According to r2SCAN, a neutral Co-on-Mn antisite (site 2 of 2) in hexagonal Mn$_6$IrCo intermetallic (P$\bar{6}$m2) (24 atoms/cell) has a DOS within ~0.4 eV of E$_F$ of 1.021 states/eV per atom. According to HSE06, a neutral Mg-on-Y antisite in tetragonal magnesium yttrium scandium oxide MgYSc$_2$O (P4/mmm) (30 atoms/cell) has a DOS within ~0.4 eV of E$_F$ of 0.535 states/eV per atom. According to HSE12s+SOC, the (010) face of monoclinic Al$_2$B$_2$N$_3$As (Cm) (thickness t = 6.6 Å) has a calculated minimum vertical band gap of 1.734 eV. At the OFR2 level, an As substitutional on Si in CrB-type yttrium monosilicide (1 in every 16 substituted) shows a DOS within ~0.4 eV of E$_F$ of 0.517 states/eV per atom.